First-principles data

According to r2SCAN, Zn₆SeTe₃S₂ in C2 (remark: doubtful: it includes the strain energy of another functional's geometry) has an E_f of -0.38 eV per atom.
According to RPA@r2SCAN, MgZn₂O₃ in Imm2 has an E_f of -2.13 eV per atom.
According to r2SCAN, CaVBr5Cl in P1 (remark: doubtful: it includes the strain energy of another functional's geometry) has an E_f of -1.61 eV per atom.
At the r2SCAN level, Cs₃Rb₃Zn₂HgTe₃ in Imm2 shows an E_f of -0.73 eV per atom.
According to vdW-DF-C09, NbIr₂ in Cmcm (remark: doubtful: it includes the strain energy of another functional's geometry) has an E_f of -0.48 eV per atom.
According to OFR2, TiRuCuSn in I-4m2 has an E_f of -0.25 eV per atom.
At the HSE06 level, CdRh2 in Fd-3m shows an E_f of -0.03 eV per atom.
At the BEEF-vdW level, Cu₂HfP₂ in P-3m1 shows an E_f of -0.59 eV per atom.
According to HSE06, TiHfTaSe₆ in P3m1 (remark: doubtful: it includes the strain energy of another functional's geometry) has an E_f of -1.21 eV per atom.
According to TM, Sr₂ZnTe₂F₂ in P-4m2 has an E_f of -2.35 eV per atom.
According to AM05, MgYScPd₂ in I-4m2 (remark: doubtful: it includes the strain energy of another functional's geometry) has an E_f of -0.58 eV per atom.
At the MS0 level, In₂TaAlB₈ in P6/mmm shows an E_f of 0.04 eV per atom.
According to SCAN+rVV10, NaRhTe₂ in P-3m1 has an E_f of -0.69 eV per atom.
At the PBEsol level, IrCu3Ag2 in P-3m1 shows an E_f of 0.13 eV per atom.
At the PET-OMat-S (machine-learned potential) level, BeZnTe₂ in P3m1 shows an E_f of -0.39 eV per atom.
At the PET-MAD-S 1.6+D3(BJ) (machine-learned potential) level, Mg2SeTe in P4/mmm shows an E_f of -1.20 eV per atom.
At the HSE06 level, Ti₄Si₃C in Pm-3m shows an E_f of -0.33 eV per atom.
At the HSE06 level, Li₂MgThTe₄ in P2/m shows an E_f of -1.20 eV per atom.
According to PBEsol, Ga₄AsPSb₂ in I-4 has an E_f of -0.22 eV per atom.
According to r2SCAN+SOC, HfW in Fd-3m has an E_f of 0.17 eV per atom.
According to vdW-DF2, Ca₂AsCl in P4/mmm has an E_f of -1.91 eV per atom.
At the MACE-MPA-0 (machine-learned potential) level, SrCo₂GeP in I4mm shows an E_f of -0.64 eV per atom.
At the HSE06 level, Ti₂V in P-3m1 (remark: doubtful: it includes the strain energy of another functional's geometry) shows an E_f of 0.18 eV per atom.
According to r2SCAN+D4, Sr₂As₂O₂Te₃ in C2/m (remark: doubtful: it includes the strain energy of another functional's geometry) has an E_f of -1.44 eV per atom.